First-principles data

| formula | case | theory | result |
|---|---|---|---|
| intermediate in the aqueous cleavage of the Si-C bond of Si(OH)3-CF3 (a cluster model of a low-k film, as made or after a plasma) by water | 3 further explicit waters, in pure water, associative path; at this point: adduct | ωB97M-V/SMD//B3LYP-D4 | Si-C Wiberg bond order (bond to the leaving group) 0.62; partial charge on the central Si from IAO population analysis 1.74 e; charge of the departing C atom in the intrinsic atomic orbital basis 0.56 e |
| first intermediate in the aqueous cleavage of the Si-C bond of SiF3-CH2F (a cluster model of a low-k film, as made or after a plasma) by acid hydrolysis with H3O⁺ | 3 further explicit waters, etchant at 1 mol/L, associative path; at this point: adduct | ωB97M-V/SMD//B3LYP-D4 | Si-C Wiberg bond order (bond to the leaving group) 0.75; partial charge on the central Si from IAO population analysis 1.94 e; charge of the departing C atom in the intrinsic atomic orbital basis -0.39 e; Wiberg index of the Si–O bond just formed 0.39 |
| the intermediate in the aqueous cleavage of the Si-C bond of Si(OH)2F-CH2SiH3 (a cluster model of SiC or SiCO) by F⁻ with NH4⁺ | 3 further explicit waters, etchant at 1 mol/L, its parts already together, associative path; at this point: adduct | ωB97M-V/SMD//B3LYP-D4 | Si-C Wiberg bond order (bond to the leaving group) 0.74; partial charge on the central Si from IAO population analysis 1.86 e; charge of the departing C atom in the intrinsic atomic orbital basis -1.12 e |
| second transition state in the aqueous cleavage of the Si-C bond of Si(OH)3-CF3 (a cluster model of a low-k film, as made or after a plasma) by F⁻ | 3 further explicit waters, etchant at 1 mol/L, associative path; at this point: Si-C breaks and H transfer | ωB97M-V/SMD//B3LYP-D4 | Si-C Wiberg bond order (bond to the leaving group) 0.13; partial charge on the central Si from IAO population analysis 1.95 e; charge of the departing C atom in the intrinsic atomic orbital basis 0.35 e |